First-principles data

According to rev-vdW-DF2, Al(CH3CH(CH2)CH3)3 adsorbed on Al/Co-terminated CoAl(110) (remark: some starts fell apart, so it may be short-lived) has a shortest Al-Co distance (adsorbate Al, surface Co) of 2.62 Å, a minimum Al-Al bond length between adsorbate and surface of 2.78 Å, a shortest C-Co distance (adsorbate C, surface Co) of 2.35 Å, a shortest H-Co distance (adsorbate H, surface Co) of 1.73 Å, a longest aluminum-carbon bond length in the adsorbate of 2.07 Å and a d_max(C-C) within the adsorbate of 1.55 Å.